formula & space group & system & functional & remark & ionization potential [eV] \\
\hline
Pt$_{3}$Ca$_{2}$O$_{8}$(0001) surface & R$\bar{3}$m & top layer Ca, then 3 O, from the bulk band edges & DFT-r2SCAN & - & 3.13 \\
IrSrBa$_{3}$O$_{6}$(02$\bar{2}$1) surface & R$\bar{3}$c & top layer O, then BaSrO (out of BaSrO$_{2}$) and O, from the bulk band edges & DFT-r2SCAN & - & 2.45 \\
AgCuIn2Te2Se2 & C2 & (20-1) surface, ending in Se over AgIn, from the bulk band edges & r2SCAN+rVV10 & - & 5.14 \\
ScF$_{3}$(10$\bar{1}$0) surface & P6/mmm & top layer half a layer of ScF, then 2 F, from the bulk band edges & DFT-HSE06 & - & 12.00 \\
Mn$_{2}$ZnF$_{6}$(001) surface & P4$_{2}$/mnm & top layer half a layer of ZnF$_{2}$, then MnF$_{2}$, from the bulk band edges & DFT-HSE06 & - & 6.60 \\
Mg2HgCdSe4 & I-42m & (001) surface, ending in Hg (out of HgCd) over 2 Se, from the bulk band edges & DFT-HSE06 & - & 6.35 \\
α-SeO$_{2}$(110) surface & - & top layer half a layer of O, then half a layer of Se, half a layer of O, half a layer of Se, 2 O, half a layer of O and Se, from the bulk band edges & DFT-HSE06 & - & 9.23 \\
MgFe2O4 & Fd-3m & (310) surface, ending in half a plane of FeO2 over O, from the bulk band edges & DFT-HSE06 & - & 6.93 \\
ZnBaAsF(100) surface & P4/nmm & top layer ZnBaAsF, then ZnBaAsF, from the bulk band edges & DFT-r2SCAN & - & 3.50 \\
ZnCdSi$_{2}$As$_{4}$(001) surface & I$\bar{4}$ & top layer half a layer of As, then CdSi, from the bulk band edges & DFT-r2SCAN & - & 5.38 \\
ZnGaPS & R3m & (11-20) surface, ending in ZnGaPS over ZnGaPS, from the bulk band edges & DFT-HSE06 & - & 6.04 \\
SrBi2Nb2O9 & Cmc21 & (100) surface, ending in half a plane of O over Bi, from the bulk band edges & DFT-HSE06 & - & 8.48 \\
huntite-type HoAl$_{3}$B$_{4}$O$_{12}$(01$\bar{1}$2) surface & - & top layer O, then AlBO (out of HoAlB$_{2}$O$_{2}$), O and O, from the bulk band edges & DFT-HSE06 & 4f levels left out & 8.63 \\
Nd2(C2O4)3·6H2O & P-1 & (001) surface, ending in H over CO, from the bulk band edges & DFT-HSE06 & 4f levels left out & 6.22 \\
Sr2YRuO6 & P21/c & (10-1) surface, ending in O over O and O, from the bulk band edges & DFT-HSE06 & - & 6.32 \\
Y3ScO6 & R-3 & (10-11) surface, ending in half a plane of Y over O and O, from the bulk band edges & DFT-r2SCAN & - & 5.46 \\